DFT results

Calculations on MgScGaO4 (No. 160) with PBEsol yield an electron effective mass of 0.41 m_e.
With PBEsol, we obtain for the AgCuAl2(11-20) surface (No. 160) (5.8 Å film) (remark: doubtful: it includes the strain energy of another functional's geometry) an E_surf of 1.3 J m⁻².